Calculated properties

ScAlCO (01-12) [R-3m, No. 166]
functional: band alignment in G0W0 (on r2SCAN's bands)
remark: about 1.2 eV less on a face of like energy
G0W0 ionization potential: 4.03 eV
depth of the G0W0 conduction band minimum below the vacuum level at the most stable surface: 2.50 eV

HfTi3O8 [P-1], (01-1) surface
functional: r2SCAN+rVV10
surface formation energy: 1.4 J m-2

Er3O2F5 [Pnma], (010) surface
functional: r2SCAN+rVV10
remark: 4f levels left out
VBM depth below vacuum: 8.1 eV

Bi3TaO7 [C222_1, No. 20]
functional: G0W0 from r2SCAN
calculated G₀W₀ quasiparticle band gap: 3.55 eV

TmNi3Ga2 [P6/mmm, No. 191]
functional: DFT-r2SCAN
formation energy per atom: -0.6 eV/atom

AgSi31B16P16 [C2, No. 5]
functional: DFT-r2SCAN
volume per atom: 15 Å3/atom

ordered Mg0.25Hg0.75N [P-43m, No. 215], non-spin-polarized
functional: r2SCAN+rVV10
D_calc: 9.13 g/cm3
cohesive energy (E_coh): 1.78 eV/atom
density of states at the Fermi level: 0.78 per eV per atom

Sc2GeSe4 [Fd-3m, No. 227], Y_Sc center
functional: the study of a defect (r2SCAN+rVV10, against HSE06's band edges)
E_f(defect) at EF = (EV + EC)/2 for the most favorable chemical potentials: 0.08 eV

ScOI [C2/m, No. 12]
functional: r2SCAN+rVV10
calculated Eg: 2.3 eV

MgSeO4 [Cmcm]
functional: optB86b-vdW
volume per atom: 12 Å3/atom

TmAl [Cmcm, No. 63]
functional: r2SCAN+rVV10
volume per atom: 23 Å3/atom

TcPt8 [I4/mmm, No. 139]
functional: DFT-r2SCAN
formation energy per atom: -0.1 eV/atom

Mg4MnTe4Se [I-4, No. 82]
functional: DFT-HSE06
calculated Eg: 3.2 eV

La3Rh2 [R-3, No. 148]
functional: DFT-r2SCAN
remark: the magnetic order is undecided
max. atomic moment: 0.02 Bohr magnetons
μ_0M_s: 0.02 T
abs(P(EF)): 11 %

Rh2Si (210) [Pnma, No. 62]
functional: DFT-r2SCAN
WF: 4.9 eV

Hg3BeS4 [I-42m, No. 121]
functional: DD-r2SCANH with spin-orbit coupling
difference between the lowest direct and fundamental band gaps (E_dir − Eg) in DD-r2SCANH: 0.00 eV